At the PBEsol ΔSCF on r²SCAN+rVV10 geometries level, a C atom (bonded to 3 C and Ru; one of 2 alike) of intact adsorbed Ru(EtCp)2 on bare (-111) surface of monoclinic ZrO2 (adsorbed at an areal density of 0.75/nm²) (remark: its lab check passed, but had no case like this) shows a C 1s core ionization energy (relative to the vacuum level of the surface with no adsorbate, calibrated using one experimental peak) of 290.22 eV.

According to ωB97M-V//ωB97X-D3(BJ), the gas-phase dissociative ionization e⁻ + InCl2(Me-amd) → InCl(Me-amd)⁺ + Cl + 2 e⁻ (Me-amd: N,N'-dimethylacetamidinato) (remark: not checked against measurements) has a thermodynamic threshold (T = 0 K) of 10.44 eV.

At the rev-vdW-DF2 level, BCl on W(110) shows a Bader charge on the adsorbate (net) of -0.64 e, a ΔΦ_ads at an area of 1.14 nm² per adsorbate of 0.25 eV and a highest harmonic wavenumber of the adsorbate of 827 cm^-1.

At the transition-state theory on rev-vdW-DF2//r²SCAN+rVV10 level, the reaction N-H* + SiMe3(NMe2) → N-SiMe3* + HNMe2 (SiMe3(NMe2) = (dimethylamino)trimethylsilane) on TiN(111), with a full layer of NH in the places of the next N (0.93 nm² cell, gas at 10 Pa) (remark: this method missed its lab check on sticking probabilities) shows an Arrhenius activation energy for reaction from the adsorbed state (250 °C) of 2.56 eV, a log10 of the rate constant from the adsorbed state in s⁻¹ at 250 °C of -15.4, a log10(k_−1/s⁻¹) for the reverse step at 250 °C of -15.1 and a lg of the reactive collision probability at the surface at 250 °C of -28.5.

At the r2SCAN level, an In atom (bonded to 5 O; to 6 O without the defect; 2.25 Å from the defect) at an O vacancy (charge 0; the missing O was bonded to 2 In and 1 Ga; nearest metals In at 1.8 Å, In at 2.3 Å, Ga at 2.6 Å, Ga at 3.0 Å and Ga at 3.3 Å) in In-Ga-Zn oxide (amorphous, 3:2:1 metal atomic ratio) (remark: such values missed their lab check, which had only other elements; a learned potential made the glass; it may ionize in a larger cell) shows a ¹¹⁵In NMR quadrupolar coupling parameter C_Q of -193 MHz and a η (EFG) of 0.63.

According to r²SCAN on HSE06 geometries, the O–vacancy complex (O_i–Vac_Si) in diamond cubic Si (Fd-3m, No. 227) (charge -1, spin 1/2, about C2v symmetry, nucleus: Si with 3 Si at 2.33 to 2.38 Å, with the most spin, mean of 2 alike) has a spin density integrated over the atom's Voronoi cell of 0.266 electrons.

At the r²SCAN+rVV10 level, a free-standing (110) film of 6 cation layers cut from tetragonal (P42/nmc) Hf0.5Zr0.5O2 (indexed on a 3.6 × 3.6 × 5.2 Å cell, Hf and Zr in alternate planes, with 2 NH3 taken up on each face per 26 Å² cell) (remark: not checked against measurements; it may have no barrier to the lower form; sensitive to the arrangement of H; only metastable) shows an absolute vacuum-level difference between the two surfaces of 0.00 eV and an ionisation energy minus that of the adsorbate-free film (taken from the bulk valence band edge, mean of both sides) of -2.60 eV.

At the LAK ΔSCF on r²SCAN geometries level, an O atom (bonded to 3 Hf at 2.03 to 2.57 Å and 1 Ti at 2.16 Å; 2.4 Å into the monoclinic HfO2(001) from the electrode's outer plane) in a stack of TiN(111)/m-HfO2(001)/TiN(111) stack (remark: atoms' shifts narrowly missed their lab check; one small model of the interface; the shift's zero is unsure by a few tenths of an eV) shows an O 1s binding energy shift relative to the average in monoclinic HfO2(001) at 3 to 5.5 Å from the metal of -0.74 eV.

According to r²SCAN+rVV10//rev-vdW-DF2, IrF adsorbed on Ir(111) with an Si precoverage of 16.5 nm⁻² (surface cell area 1.03 nm²) (remark: the same calculation in rev-vdW-DF2 missed its lab check on clean surfaces; the surface itself rearranges; the layer rearranges into a lower form than its reference; the layer is metastable) has a formation energy E_f with respect to solid iridium and gaseous HF and H2 of -1.25 eV and a shift in adsorption energy vs. the clean surface (positive if weaker) of -1.90 eV.

According to B3LYP-D4/C-PCM with no outer waters, [Cr(C2H3O2)(H2O)5]²⁺(aq) (octahedral, quartet, ligand bound by 1 carboxyl O; ligand, in any protonation state: acetate) has a Cr–O_carboxyl bond distance of 1.920 Å, a r_min(Cr–O_water) of 1.976 Å and a longest Cr–OH2 bond length of 2.035 Å.

According to PBEsol on HSE06 geometries, the mean line of the regular Si atoms inside the amorphous SiO2 in a stack of SiO2/4H-SiC (polar faces, model 3) (remark: one small model of the interface; the frozen core made Si's shifts 12% too large in test molecules) has an RMS deviation of per-atom initial-state Si 2p shifts from their mean of 0.11 eV.

According to rev-vdW-DF2, gaseous Zr2F8, the dimer of ZrF4 (from the crystal with space group P42/m, 8 formula units per primitive cell) has a μ of 0.00 D and a lowest ω_harm of 26 cm^-1.